## a 6-atom Mn cluster on bare GaN(10-10), lowest form found, unreacted with the surface
HSE06+D3(BJ)//r2SCAN+rVV10 results
remark: the same calculation in r2SCAN+rVV10 missed its lab check; the intact adatom is only metastable; a larger cell may hold a lower, longer shape; the flat form isn't level
binding energy per atom against isolated adatoms (positive if bound): 0.31 eV

## 3-atom Nb nanocluster on the Si(100)-(2×1) surface whose dimer atoms are each terminated by one H, most stable structure found, including reactions with the surface
r2SCAN+rVV10 results
remark: this method missed its lab check; an atom lies within the surface; includes the cost of raising sunken adatoms to the surface; it reacts with the surface, and a lower structure may well be missing
binding energy per atom against isolated adatoms (positive if bound): 1.21 eV

## cluster of 2 Sb atoms on a MoSe2 monolayer, lowest-energy structure found, unreacted with the surface
r2SCAN+rVV10 results
remark: this method missed its lab check
binding energy per atom against isolated adatoms (positive if bound): 1.33 eV
energy to detach one atom as an isolated adatom: 2.65 eV
binding energy per atom against free atoms (positive if bound): 1.59 eV

## Ru_2 on hydroxylated monoclinic HfO2(-111) (2.3 terminal, 2.3 bridging OH per nm²), lowest-energy structure found, unreacted with the surface
DFT-PBEsol results
remark: the same calculation in r2SCAN+rVV10 missed its lab check; the intact adatom is only metastable; rests on an intact structure that is metastable against reacting with the surface
binding energy per atom against isolated adatoms (positive if bound): 0.68 eV
energy to detach one atom as an isolated adatom: 1.36 eV

## Mg3 cluster on Cu(100), lowest-energy structure found, unreacted with the surface
r2SCAN+rVV10 results
remark: this method missed its lab check; a much lower form may have been missed; the program warned about an electronic state
binding energy per atom against isolated adatoms (positive if bound): 0.07 eV
energy to detach one atom as an isolated adatom: 0.08 eV
energy per atom relative to the bulk metal: -0.30 eV
binding energy per atom against free atoms (positive if bound): 2.12 eV

## Rh_6 cluster on the clean m-WO3(001) surface, lowest-energy structure found, unreacted with the surface
r2SCAN+rVV10 results
remark: this method missed its lab check
binding energy per atom against isolated adatoms (positive if bound): 0.49 eV
energy per atom relative to the bulk metal: 1.81 eV
binding energy per atom against free atoms (positive if bound): 3.98 eV
energy to split into adsorbed clusters of 4 and 2 atoms: 2.59 eV
energy to split into adsorbed clusters of 3 and 3 atoms: 3.14 eV

## a 4-atom Sn cluster on monolayer 1T-HfS2, lowest form found, unreacted with the surface
HSE06+D3(BJ)//r2SCAN+rVV10 results
remark: the same calculation in r2SCAN+rVV10 missed its lab check; the program warned about an electronic state
binding energy per atom against isolated adatoms (positive if bound): 0.81 eV
binding energy per atom against free atoms (positive if bound): 2.73 eV
energy to split into adsorbed clusters of 2 and 2 atoms: 2.19 eV

## Pd6 cluster on freestanding monolayer MoS2 with one in 16 top S atoms missing, lowest-energy structure found, unreacted with the surface
r2SCAN+rVV10 results
remark: this method missed its lab check; each separated part has a vacancy of its own
binding energy per atom against isolated adatoms (positive if bound): -1.13 eV
energy to detach one atom as an isolated adatom: -0.53 eV
energy to split into adsorbed clusters of 4 and 2 atoms: -0.12 eV
energy to split into adsorbed clusters of 3 and 3 atoms: 0.11 eV

## 4-atom Zn cluster on the bare TiN(100) surface, lowest-energy structure found, unreacted with the surface
DFT-PBEsol results
remark: the same calculation in r2SCAN+rVV10 missed its lab check
binding energy per atom against isolated adatoms (positive if bound): 0.52 eV
energy to detach one atom as an isolated adatom: 1.03 eV
energy per atom relative to the bulk metal: 0.75 eV
binding energy per atom against free atoms (positive if bound): 0.83 eV
energy to split into adsorbed clusters of 2 and 2 atoms: 1.31 eV

## 2-atom Sn cluster on the bare RuAl(110) surface, lowest-energy structure found, unreacted with the surface
RPBE results
remark: the same calculation in r2SCAN+rVV10 missed its lab check
binding energy per atom against isolated adatoms (positive if bound): -0.06 eV
energy to detach one atom as an isolated adatom: -0.11 eV
binding energy per atom against free atoms (positive if bound): 3.76 eV

## 5-atom Fe cluster on the bare AlN(10-10) surface, lowest-energy structure found, unreacted with the surface
rev-vdW-DF2 results
remark: the same calculation in r2SCAN+rVV10 missed its lab check
binding energy per atom against isolated adatoms (positive if bound): 1.14 eV
energy to detach one atom as an isolated adatom: 1.79 eV
energy per atom relative to the bulk metal: 1.35 eV
binding energy per atom against free atoms (positive if bound): 3.68 eV
energy to split into adsorbed clusters of 3 and 2 atoms: 1.70 eV

## 6-atom Pd cluster on the bare NiAl(110) surface, lowest-energy structure found, unreacted with the surface
RPBE results
remark: the same calculation in r2SCAN+rVV10 missed its lab check; a larger cell may hold a lower, longer shape
binding energy per atom against isolated adatoms (positive if bound): 0.10 eV
energy to detach one atom as an isolated adatom: 0.08 eV
binding energy per atom against free atoms (positive if bound): 3.29 eV
energy to split into adsorbed clusters of 4 and 2 atoms: 0.13 eV
energy to split into adsorbed clusters of 3 and 3 atoms: 0.24 eV

## a 6-atom Mn cluster on monolayer MoTe2, lowest form found, unreacted with the surface
r2SCAN+rVV10 results
remark: this method missed its lab check; an atom lies within the surface; includes the cost of raising sunken adatoms to the surface; rests on an intact structure that is metastable against reacting with the surface; its magnetic state differs between methods
binding energy per atom against isolated adatoms (positive if bound): -0.69 eV
energy to detach one atom as an isolated adatom: -0.32 eV

## supported Rh_4 cluster on the θ-TaN(0001) surface with a complete NH layer in the next N positions, lowest-energy structure found, unreacted with the surface
DFT-PBEsol results
remark: the same calculation in r2SCAN+rVV10 missed its lab check; the intact adatom is only metastable; rests on an intact structure that is metastable against reacting with the surface; an idealized termination
binding energy per atom against isolated adatoms (positive if bound): 1.10 eV

## Fe_4/β-Si3N4(0001) (bare surface), lowest-energy structure found, unreacted with the surface
rev-vdW-DF2 results
remark: the same calculation in r2SCAN+rVV10 missed its lab check; an atom lies within the surface; the surface is metastable, as it has a lower form
binding energy per atom against isolated adatoms (positive if bound): 0.01 eV
energy per atom relative to the bulk metal: 0.42 eV
binding energy per atom against free atoms (positive if bound): 4.62 eV
energy to split into adsorbed clusters of 2 and 2 atoms: 0.57 eV

## Zn3 cluster on Mo(110), lowest-energy structure found, unreacted with the surface
r2SCAN+rVV10 results
remark: this method missed its lab check
binding energy per atom against isolated adatoms (positive if bound): 0.17 eV
energy to detach one atom as an isolated adatom: 0.29 eV
energy per atom relative to the bulk metal: -0.39 eV
binding energy per atom against free atoms (positive if bound): 2.08 eV

## ZnO(10-10)-supported Fe_6 (clean surface, wurtzite phase), lowest-energy structure found, unreacted with the surface
r2SCAN+rVV10 results
remark: this method missed its lab check; a larger cell may hold a lower, longer shape; rests on an intact structure that is metastable against reacting with the surface
binding energy per atom against isolated adatoms (positive if bound): 0.74 eV
energy to detach one atom as an isolated adatom: 0.94 eV
energy per atom relative to the bulk metal: 1.52 eV
binding energy per atom against free atoms (positive if bound): 3.37 eV
energy to split into adsorbed clusters of 4 and 2 atoms: 1.53 eV
energy to split into adsorbed clusters of 3 and 3 atoms: 1.97 eV

## Mn_6 adsorbed on TMS-functionalized α-cristobalite SiO2(101) (2.4 O-TMS and 2.4 OH groups per nm²), lowest-energy structure found, unreacted with the surface
HSE06+D3(BJ)//r2SCAN+rVV10 results
remark: the same calculation in r2SCAN+rVV10 missed its lab check; an atom lies within the surface; may include a change of the surface itself; includes the cost of raising sunken adatoms to the surface; rests on an intact structure that is metastable against reacting with the surface; its magnetic state differs between methods
binding energy per atom against isolated adatoms (positive if bound): 0.50 eV

## a 4-atom W cluster on bare monoclinic ZrO2(-111), lowest form found, unreacted with the surface
HSE06+D3(BJ)//r2SCAN+rVV10 results
remark: the same calculation in r2SCAN+rVV10 missed its lab check; rests on an intact structure that is metastable against reacting with the surface
binding energy per atom against isolated adatoms (positive if bound): 2.61 eV
energy to split into adsorbed clusters of 2 and 2 atoms: 4.79 eV

## a 2-atom Re cluster on bare TaC(100), lowest form found, unreacted with the surface
DFT-PBEsol results
remark: the same calculation in r2SCAN+rVV10 missed its lab check
binding energy per atom against isolated adatoms (positive if bound): 1.09 eV
energy to detach one atom as an isolated adatom: 2.19 eV
energy per atom relative to the bulk metal: 2.63 eV
binding energy per atom against free atoms (positive if bound): 6.16 eV

## a 2-atom Sn cluster on 4H-SiC(0001), with one H on each top Si atom, lowest form found, unreacted with the surface
DFT-PBEsol results
remark: the same calculation in r2SCAN+rVV10 missed its lab check
binding energy per atom against isolated adatoms (positive if bound): 1.02 eV
energy to detach one atom as an isolated adatom: 2.05 eV

## a 6-atom Nb cluster on hydroxylated α-Al2O3(0001), with 15.3 bridging OH per nm², lowest form found, unreacted with the surface
DFT-PBEsol results
remark: the same calculation in r2SCAN+rVV10 missed its lab check; may include a change of the surface itself; rests on an intact structure that is metastable against reacting with the surface
binding energy per atom against isolated adatoms (positive if bound): 3.68 eV
energy to detach one atom as an isolated adatom: 4.61 eV
energy per atom relative to the bulk metal: 2.57 eV
energy to split into adsorbed clusters of 4 and 2 atoms: 5.29 eV
energy to split into adsorbed clusters of 3 and 3 atoms: 6.03 eV

## In6 cluster on Pt(111), lowest-energy structure found, unreacted with the surface
RPBE results
remark: the same calculation in r2SCAN+rVV10 missed its lab check; a larger cell may hold a lower, longer shape
binding energy per atom against isolated adatoms (positive if bound): -0.19 eV
energy to detach one atom as an isolated adatom: -0.30 eV
binding energy per atom against free atoms (positive if bound): 3.07 eV
energy to split into adsorbed clusters of 4 and 2 atoms: -0.43 eV
energy to split into adsorbed clusters of 3 and 3 atoms: -0.51 eV

## Zn_2 adsorbed on bare NiSi(010) in the Pnma setting with b as the shortest cell edge, most stable structure found, including reactions with the surface
RPBE results
remark: the same calculation in r2SCAN+rVV10 missed its lab check; it reacts with the surface, and a lower structure may well be missing; the thin slab distorts; the surface is metastable, as it has a lower form
binding energy per atom against isolated adatoms (positive if bound): -0.04 eV
energy per atom relative to the bulk metal: -0.39 eV
binding energy per atom against free atoms (positive if bound): 1.13 eV

## Sn2 cluster on Ir(111), lowest-energy structure found, unreacted with the surface
DFT-PBEsol results
remark: the same calculation in r2SCAN+rVV10 missed its lab check
binding energy per atom against isolated adatoms (positive if bound): 0.05 eV
energy to detach one atom as an isolated adatom: 0.10 eV

## 2-atom Pd cluster on bare C54-TiSi2(001), most stable structure found, including reactions with the surface
RPBE results
remark: the same calculation in r2SCAN+rVV10 missed its lab check; may include a change of the surface itself; it reacts with the surface, and a lower structure may well be missing; the thin slab distorts; the surface is metastable, as it has a lower form
binding energy per atom against isolated adatoms (positive if bound): -0.21 eV
binding energy per atom against free atoms (positive if bound): 3.91 eV

## 4-atom Ni cluster on bare CoSi2(111), ending in a Si-Co-Si trilayer, lowest-energy structure found, unreacted with the surface
r2SCAN+rVV10 results
remark: this method missed its lab check; the flat form isn't level
binding energy per atom against isolated adatoms (positive if bound): -0.47 eV
energy to detach one atom as an isolated adatom: -0.09 eV
energy per atom relative to the bulk metal: -0.43 eV
binding energy per atom against free atoms (positive if bound): 5.28 eV
energy to split into adsorbed clusters of 2 and 2 atoms: 1.69 eV

## 3-atom In cluster on the bare InP(110) surface, lowest-energy structure found, unreacted with the surface
r2SCAN+rVV10 results
remark: this method missed its lab check; the flat form isn't level
binding energy per atom against isolated adatoms (positive if bound): 0.25 eV
energy to detach one atom as an isolated adatom: 0.53 eV
binding energy per atom against free atoms (positive if bound): 2.37 eV

## 4-atom Re cluster on the bare ZrN(100) surface, lowest-energy structure found, unreacted with the surface
r2SCAN+rVV10 results
remark: this method missed its lab check
binding energy per atom against isolated adatoms (positive if bound): 1.50 eV
energy per atom relative to the bulk metal: 2.25 eV
binding energy per atom against free atoms (positive if bound): 5.71 eV
energy to split into adsorbed clusters of 2 and 2 atoms: 2.90 eV

## Fe_3 on ML 1T-SnS2, most stable structure found, including reactions with the surface
DFT-PBEsol results
remark: the same calculation in r2SCAN+rVV10 missed its lab check; an atom lies within the surface; it reacts with the surface, and a lower structure may well be missing
binding energy per atom against isolated adatoms (positive if bound): 0.52 eV
energy per atom relative to the bulk metal: 0.45 eV
binding energy per atom against free atoms (positive if bound): 5.21 eV

## cluster of 4 Fe atoms on a WS2 monolayer, lowest-energy structure found, unreacted with the surface
rev-vdW-DF2 results
remark: the same calculation in r2SCAN+rVV10 missed its lab check
binding energy per atom against isolated adatoms (positive if bound): 0.91 eV
energy per atom relative to the bulk metal: 2.17 eV
binding energy per atom against free atoms (positive if bound): 2.86 eV

## 6-atom Pt cluster on the bare TiC(100) surface, lowest-energy structure found, unreacted with the surface
RPBE results
remark: the same calculation in r2SCAN+rVV10 missed its lab check; a larger cell may hold a lower, longer shape
binding energy per atom against isolated adatoms (positive if bound): 0.55 eV
energy to detach one atom as an isolated adatom: 0.58 eV
energy per atom relative to the bulk metal: 0.35 eV
binding energy per atom against free atoms (positive if bound): 4.48 eV
energy to split into adsorbed clusters of 4 and 2 atoms: 1.20 eV
energy to split into adsorbed clusters of 3 and 3 atoms: 1.06 eV